At the LAK level, SnVS3Se in P3m1, no. 156 shows a largest local magnetic moment (spin contribution) of 1.333 μ_B. At the LDA level, Rb2VF4 in I4/mmm (+1% biaxial strain in the (001) plane) shows a largest local magnetic moment (spin contribution) of 2.589 μ_B. According to r2SCAN, RbCrS2 in R3m (-2% biaxial strain in the (10-10) plane) has a largest local magnetic moment (spin contribution) of 2.959 μ_B, a strain energy E_s of 7.039 meV atom⁻¹ and an average in-plane stress (tensile positive) of -2.671 GPa. According to WC, Cs2KCuF6 double perovskite (-1.6% biaxial strain in the (111) plane) has a largest local magnetic moment (spin contribution) of 1.044 μ_B, a strain energy E_s of 1.785 meV atom⁻¹ and an average in-plane stress (tensile positive) of -1.052 GPa. According to HSE06, Ba2SrRuO6 in I4/m, no. 87 (-1.5% biaxial strain in the (001) plane) (remark: not the ground state) has a largest local magnetic moment (spin contribution) of 1.163 μ_B, a strain energy E_s of 4.613 meV atom⁻¹ and an average in-plane stress (tensile positive) of -3.246 GPa. According to PBEsol, Ca2NiN2 in I4/mmm (remark: doubtful: it relaxed to a cell whose proportions differ from the given one's by over 8%) has a largest local magnetic moment (spin contribution) of 0.941 μ_B. According to HSEsol, MgMn3SeSTe2 in Pm, no. 6 (remark: not the ground state) has a largest local magnetic moment (spin contribution) of 4.530 μ_B. At the HSE06 level, BaCuF4 in P4/mbm, no. 127 shows a largest local magnetic moment (spin contribution) of 0.820 μ_B. According to HSE06, AcCuF6 in C2/m has a largest local magnetic moment (spin contribution) of 1.308 μ_B. According to HSE12s, V3ZrS5Te3 in P3m1, no. 156 has a largest local magnetic moment (spin contribution) of 1.796 μ_B. At the PBEsol level, LiFeSn2O6 in R3, no. 146 (remark: not the ground state) shows a largest local magnetic moment (spin contribution) of 3.883 μ_B. According to PBEsol+U+SOC, Li2MnSnSe4 in I-4, no. 82 (-1.5% biaxial strain in the (001) plane) has a largest local magnetic moment (spin contribution) of 4.564 μ_B and a maximum absolute local orbital moment of 0.006 μ_B. At the PBEsol+SOC level, RuNO2F6 in Cmmm (at 6 GPa) shows a largest local magnetic moment (spin contribution) of 2.031 μ_B and a maximum absolute local orbital moment of 0.036 μ_B. According to LDA, Ti2Cu3Ga in P4/mmm, no. 123 has a largest local magnetic moment (spin contribution) of 0.000 μ_B. At the rVV10 level, MoAlOCl4 in C2/m, no. 12 (remark: doubtful) shows a largest local magnetic moment (spin contribution) of 0.088 μ_B. According to PBEsol+D3(BJ), orthorhombic CuGeO3 (remark: not the ground state) has a largest local magnetic moment (spin contribution) of 0.584 μ_B.